Crystal  Symmetry  Functional  Remark  Result
ordered GdCoSi0.5Ge2.5  Amm2  PBEsol  -  enthalpy of mixing ΔH_mix from the I4mm end members GdCoSi3 and GdCoGe3 12.62 meV atom⁻¹; Poisson's ratio from the Hill-averaged bulk and shear moduli 0.278; polycrystalline P-wave velocity 4.873 km s⁻¹; transverse elastic wave velocity in the polycrystal 2.702 km s⁻¹; Debye temperature (elastic) 348.9 K
ordered GdCoSi1.5Ge1.5  C2  PBEsol+U  doubtful: it includes the strain energy of another functional's geometry  enthalpy of mixing ΔH_mix from the I4mm end members GdCoSi3 and GdCoGe3 24.32 meV atom⁻¹